DFT results

| compound | space group | theory | remark | Pugh's ratio B/G | longitudinal sound velocity vL [km/s] | transverse elastic wave velocity vt [km/s] | Debye sound velocity vD [km/s] | Debye temperature TD [K] | minimum lattice thermal conductivity κ_min [W/m·K] |
|---|---|---|---|---|---|---|---|---|---|
| Eu2Te4O11 | No. 15 | DFT-r2SCAN | - | 1.48 | 3.96 | 2.36 | 2.61 | 315 | 0.79 |
| U2O(PO4)2 | Cmce | r2SCAN+U | - | 3.65 | 5.74 | 2.57 | 2.90 | 344 | 0.96 |
| Nd2Te3 | Pnma | r2SCAN+rVV10 | - | 1.91 | 3.69 | 2.05 | 2.28 | 213 | 0.43 |
| AgMgCa4 | No. 216 | DFT-r2SCAN | metallic, and in good metals electrons carry most of the heat | 2.28 | 4.15 | 2.18 | 2.44 | 225 | 0.46 |
| SnCdCu2Se2S2 | No. 5 | DFT-r2SCAN | - | 2.77 | 4.29 | 2.12 | 2.38 | 250 | 0.59 |
| Al7Zn2Ca3 | No. 166 | DFT-r2SCAN | metallic, and in good metals electrons carry most of the heat | 1.40 | 6.45 | 3.90 | 4.31 | 475 | 1.1 |
| AlPd5Sc4 | No. 123 | DFT-r2SCAN | metallic, and in good metals electrons carry most of the heat | 3.07 | 5.06 | 2.41 | 2.71 | 313 | 0.83 |
| Os2DySi2 | No. 139 | DFT-r2SCAN | metallic, and in good metals electrons carry most of the heat | 1.96 | 5.03 | 2.77 | 3.09 | 360 | 0.90 |
| Ti2AgIn3 | P4/mmm | DFT-r2SCAN | metallic, and in good metals electrons carry most of the heat | 1.96 | 4.36 | 2.40 | 2.68 | 297 | 0.71 |
| junitoite (CaZn2Si2O7·H2O) | - | DFT-r2SCAN | - | 2.39 | 6.69 | 3.46 | 3.88 | 516 | 1.5 |
| Pd4IrTi5 | No. 123 | DFT-r2SCAN | metallic, and in good metals electrons carry most of the heat | 2.66 | 5.35 | 2.68 | 3.00 | 360 | 0.96 |
| ZnIrCoY2 | No. 44 | DFT-r2SCAN | metallic, and in good metals electrons carry most of the heat | 2.72 | 4.24 | 2.11 | 2.36 | 262 | 0.65 |
| Zr12AgIn3 | P4/mmm | DFT-r2SCAN | metallic, and in good metals electrons carry most of the heat | 2.16 | 4.71 | 2.52 | 2.81 | 299 | 0.69 |
| In2Ba2Ge | No. 12 | DFT-r2SCAN | metallic, and in good metals electrons carry most of the heat | 1.62 | 3.27 | 1.90 | 2.11 | 191 | 0.37 |
| SnAgTlF6 | No. 149 | DFT-r2SCAN | - | 4.96 | 2.44 | 0.97 | 1.10 | 122 | 0.34 |
| titanium(IV) fluoride | No. 62 | r2SCAN+rVV10 | - | 1.56 | 4.42 | 2.60 | 2.88 | 361 | 0.95 |
| BaTa2O6 | Pbam | DFT-r2SCAN | - | 1.96 | 5.40 | 2.98 | 3.32 | 411 | 1.1 |
| La3AgIn12 | P4/mmm | DFT-r2SCAN | metallic, and in good metals electrons carry most of the heat | 2.32 | 3.34 | 1.75 | 1.95 | 196 | 0.43 |
| CuPt5Mn2 | No. 139 | DFT-r2SCAN | metallic, and in good metals electrons carry most of the heat | 2.28 | 4.56 | 2.40 | 2.69 | 327 | 0.87 |
| C7H7CuNO6 | No. 15 | r2SCAN+rVV10 | - | 1.92 | 5.30 | 2.94 | 3.27 | 470 | 1.4 |
| In3RuY4 | No. 123 | DFT-r2SCAN | metallic, and in good metals electrons carry most of the heat | 2.65 | 4.00 | 2.01 | 2.25 | 230 | 0.53 |
| IrNb2Zr | No. 216 | DFT-r2SCAN | metallic, and in good metals electrons carry most of the heat | 2.66 | 5.17 | 2.59 | 2.90 | 333 | 0.85 |
| Tl4SiS4 | No. 9 | r2SCAN+rVV10 | - | 2.84 | 2.25 | 1.10 | 1.24 | 123 | 0.28 |
| Pd2Ba3 | No. 148 | DFT-r2SCAN | metallic, and in good metals electrons carry most of the heat | 2.01 | 2.45 | 1.34 | 1.49 | 135 | 0.26 |